Calculated properties

When RbInI2 in C2/c is calculated with DSH, the theoretical band gap is 3.57 eV.
We ran HSE06 on In₂Ga₂YLa in P3̄m1 (remark: doubtful: it includes the strain energy of another functional's geometry) and found that its formation energy is -0.62 eV per atom.
When MoCo in P4/mmm is calculated with optB88-vdW, the volume is 12.9 Å³ per atom.
We ran BLYP on BaVN3 in Cmcm (at 4 GPa) and found that its volume is 16.1 Å³ per atom.
When Ba2CuAgCd2S5 in Cm (+0.75% biaxial strain in the (001) plane) is calculated with r2SCAN, the volume is 24.0 Å³ per atom.
When tungstia in P4̄2₁m is calculated with B3LYP, the lowest optical phonon at the zone centre (negative if imaginary) is 43.89 cm⁻¹.
When Nb2W3Al in R-3m is calculated with PBEsol, the density of states within about 0.2 eV of the Fermi level is 0.514 states/eV per atom, the shear modulus (Hill average) is 101.1 GPa, the Young's modulus (Hill average) is 264.6 GPa, the elastic constant C11 is 401.2 GPa, the elastic constant C12 is 209.8 GPa and the elastic constant C13 is 120.6 GPa.
When AlRbCs₂F₆ in Fm3̄m is calculated with HSE06, the theoretical smallest direct gap is 9.016 eV.
When Cd2ZnSe2Te in Imm2 is calculated with Stillinger-Weber (force field), the volume is 27.9 Å³ per atom.
When ZnCd3SeTe3 in R3m is calculated with r2SCAN, the hole mass (harmonic mean over directions) is 0.212 m_e.
When MgTiCu2 in Fm-3m is calculated with PBEsol, the formation energy is -0.08 eV per atom.
We ran PBEsol on Bi₂Zr₃ in R3̄m and found that its elastic constant C33 is 126.5 GPa, its elastic constant C44 is 33.62 GPa, its Poisson's ratio (Hill average) is 0.409, its longitudinal speed of sound in a polycrystal is 3.308 km/s, its transverse speed of sound in a polycrystal is 1.299 km/s and its elastic Debye temperature is 150.1 K.